DFT results

α-cristobalite SiO2(101) with 4.9 single silanols per nm², band of the bend of OH bonded to Si (mixed with the motion of the slab's own bonds; Si-O stretch of OH bonded to Si; the higher in wavenumber of 2 such; 5 modes per cell) at the reacting site before the step O-H* + MoOCl4 → O-MoOCl3* + HCl, 1.6 nm² cell by DFT-PBEsol (remark: not checked against measurements) → infrared intensity I_⊥ (per cell, field perpendicular to the surface plane) 120 km/mol
adsorbate-free Si(001)-(2x1), band of the bend of GeH bonded to three Si (2 modes per cell) at the reacting site after the step AsH3(g) → AsH2* + H* (at neighbouring atoms of two dimers in one row (bare Si and bare Ge)), 2.4 nm² cell by DFT-PBEsol (remark: not checked against measurements; the product may have lower forms) → infrared intensity I_⊥ (per cell, field perpendicular to the surface plane) 0.1 km/mol